First-principles data

| compound | symmetry | method | remark | Pockels coefficient (r61) [pm/V] | Pockels coefficient (r22) [pm/V] | Pockels coefficient (r12) [pm/V] | Pockels coefficient (r41) [pm/V] | Pockels coefficient (r52) [pm/V] | Pockels coefficient (r32) [pm/V] |
|---|---|---|---|---|---|---|---|---|---|
| CaNb₂F₁₂ | C2 | r2SCAN and r2SCAN+rVV10 | signs depend on the cell's orientation | -0.59 | 0.37 | -0.30 | 0.16 | -0.15 | -0.08 |